First-principles data

## In2AlGaO6 (Cm), -3% biaxial strain in the (100) plane
DFT (PBEsol) results
longest distance from O to its first shell of neighbours: 1.864 Å
strain normal to the (100) plane: 3.315 %

## wolframite-type NiWO4, (100) biaxial strain, ε = -1%
DFT (PBEsol) results
longest distance from O to its first shell of neighbours: 2.092 Å
strain normal to the (100) plane: 1.132 %

## CuMnO2 (P-1)
DFT (PBEsol) results
longest distance from O to its first shell of neighbours: 1.927 Å

## MgHf2O5 (Cmcm), at 7.5 GPa
DFT (PBEsol) results
longest distance from O to its first shell of neighbours: 2.207 Å
change in volume: -4.226 %

## orthorhombic-I HfO2 (Pbca), +0.8% biaxial strain in the (001) plane
DFT (PBEsol) results
longest distance from O to its first shell of neighbours: 2.213 Å
strain normal to the (001) plane: -0.585 %

## SnWO5 (Pmn21), (001) biaxial strain, ε = -3%
DFT (PBE) results
longest distance from O to its first shell of neighbours: 2.178 Å
strain normal to the (001) plane: 3.895 %

## gamma-WO3, (100) biaxial strain, ε = -2.4%
DFT (PBEsol) results
remark: doubtful: the result may have an error that comes from the set-up or the analysis
longest distance from O to its first shell of neighbours: 2.093 Å

## TaNbO4 (P21/c), (010) biaxial strain, ε = -0.5%
r2SCAN meta-GGA results
longest distance from O to its first shell of neighbours: 2.097 Å
strain normal to the (010) plane: 0.605 %